Simulation summary

crystal, system, method, remark, activation barrier for ferroelectric switching [meV per formula unit]
wurtzite ZnO co-doped with Na (16.7% of cation sites) and B (16.7% of cation sites), "zero stress, single Zn32Na8B8O48 SQS, lowest-energy unconstrained switching path found, 48 f.u. reversed", r2SCAN+rVV10, not checked against measurements, 64.2